First-principles data

amorphous In-Zn oxide (In:Zn = 1:1), Zn atom (bonded to 4 O; to 5 O without the defect; 2.45 Å from the defect) at an O vacancy holding one H (charge -1; as H on metal; the missing O was bonded to 1 In and 3 Zn; nearest metals Zn at 1.8 Å, Zn at 2.1 Å, In at 2.2 Å, Zn at 2.4 Å and Zn at 3.3 Å); r²SCAN (remark: not checked against measurements; a learned potential made the glass; it may ionize in a larger cell; metals trap two of the electrons, and in HSE06 such forms are almost never as stable as charge +1; without the cell's charged background, about 0.2 eV higher per unit of positive charge; with the core hole its sign may differ); initial-state Zn 1s core-level binding energy shift relative to the Zn average in the defect-free film 0.59 eV; initial-state zinc 1s core-electron binding energy minus that of the same atom without the defect 0.37 eV
OH-terminated amorphous HfO2 (6.7 OH nm⁻²), inhibitor layer of acetic acid (bound by AcOH + OH* → C2H3O2* + H2O), supercell area of 1.19 nm²; rev-vdW-DF2//r2SCAN+rVV10 (remark: r2SCAN+rVV10 missed its lab check on layers' densities and losses; one patch of a glass that a learned potential made); saturation uptake per unit area, until sites run out or further molecules gain over 1.0 eV less than the first 6.7 molecules per nm²
clean Cu(111), reaction MeSO3H → O3SMe* + H* (by O-H scission; MeSO3H = methanesulfonic acid), lateral cell area 0.88 nm², under 10 Pa of gas; transition-state theory on rev-vdW-DF2//r2SCAN+rVV10 (remark: this method missed its lab check on sticking probabilities; assumes that the H is carried off); log10(r_net / s⁻¹) per site at 150 °C, competing reactions neglected 2.1; log10(r_net / s⁻¹) per site at 250 °C, competing reactions neglected 1.7; log10(r_net / s⁻¹) per site at 350 °C, competing reactions neglected 1.5; log10(r_net / s⁻¹) per site at 450 °C, competing reactions neglected 1.4
gaseous AuCl3, name: gold trichloride; ωB97X-D3(BJ); shortest centre–ligand Au–Cl bond distance 2.208 Å; longest Au–Cl distance from the central atom to a ligand 2.236 Å; smallest Cl–Au–Cl valence angle 95 degrees; maximum Cl-Au-Cl angle 169 degrees
zinc-blende ZnTe, point defect F_i; DD-RSH-CAM; shortest F–Zn bond length, q = +1 1.98 Å; shortest F–Zn bond length, q = -1 2.20 Å
clean Ru(0001), reaction CF3C2H4SH → C3H4F3S* + H* (by S-H scission), lateral cell area 1.01 nm², under 10 Pa of gas; transition-state theory on optB88-vdW//r2SCAN+rVV10 (remark: r2SCAN+rVV10 missed its lab check on sticking probabilities; an upper limit; no saddle was found); lg of the reactive collision probability at the surface at 250 °C 0.0
tetragonal P42/nmc HfO2 with Eu substituting 12.5% of the cation sites and charge-compensating vacancies on 3.12% of the O sites, cell and ions relaxed to zero stress, single Hf28Eu4O62 SQS cell; r²SCAN (remark: not checked against measurements; the tetragonal cell is distorted, and is tetragonal only on average; 4f levels left out); theoretical band gap (counting any defect levels) 4.74 eV
isolated neutral S–V atom pair, most stable electronic state found, E = 0 for the dissociated atoms; scalar-relativistic r2SCAN (remark: not checked against measurements; r2SCAN's free V atom has a configuration that isn't the lowest in CCSD(T)); pair potential V(r) at r = 0.8 Å 179.8 eV; pair potential V(r) at r = 0.9 Å 107.5 eV; pair potential V(r) at r = 1 Å 65.65 eV; pair potential V(r) at r = 1.1 Å 41.57 eV; pair potential V(r) at r = 1.2 Å 26.27 eV; pair potential V(r) at r = 1.3 Å 15.55 eV